Simulation summary

formula; case; functional; remark; isotropic ¹⁷O hyperfine coupling [MHz]; principal ¹⁷O hyperfine value (smallest in size) [MHz]; principal ¹⁷O hyperfine value (middle in size) [MHz]; principal ¹⁷O hyperfine value (largest in size) [MHz]
amorphous oxide of In and Ga in the atomic ratio 1:1; "O atom (neighbours Ga at 1.90 Å (which has 3 O), In at 2.16 Å (6 O), In at 2.20 Å (5 O); 4.43 Å from the defect) at an O vacancy holding one H (charge 0; as H on metal; the missing O was bonded to 1 In and 2 Ga; nearest metals Ga at 1.8 Å, In at 2.1 Å, Ga at 2.8 Å, In at 3.5 Å and Ga at 3.7 Å)"; HSE06 on r²SCAN geometries; "not checked against measurements; a learned potential made the glass; it may ionize in a larger cell; this form is never the stable one in HSE06"; -67.0; -54.7; -55.4; -91.0